First-principles data

ScCuNiSn (space group #216) | r2SCAN meta-GGA | λe-ph: 0.315 | electronic mean free path ℓ at 300 K: 6.689 nm
MgHf3C (space group #221) | r2SCAN meta-GGA | λe-ph: 0.326 | electronic mean free path ℓ at 300 K: 5.949 nm
V6RhNi (space group #200) | r2SCAN meta-GGA | λe-ph: 0.513 | electronic mean free path ℓ at 300 K: 2.528 nm
Pd (space group Fm-3m), +3.6% uniaxial strain along [110] | DFT (PBEsol) | λe-ph: 0.357 | electronic mean free path ℓ at 300 K: 7.455 nm
Zr3C2 (space group #12), constrained to the Ti3C2 lattice | DFT (PBEsol) | λe-ph: 0.403 | electronic mean free path ℓ at 300 K: 5.948 nm
K2ZrRuO6 (space group #225) | r2SCAN meta-GGA | λe-ph: 0.163 | electronic mean free path ℓ at 300 K: 10.18 nm
TiVGe2Si2 (space group #5), constrained to the TiNbGe2Si2 lattice | r2SCAN meta-GGA | λe-ph: 0.263 | electronic mean free path ℓ at 300 K: 9.640 nm
CoNi3Si8 (space group #221), -0.75% uniaxial deformation along [110] | DFT (PBEsol) | λe-ph: 0.166 | electronic mean free path ℓ at 300 K: 26.70 nm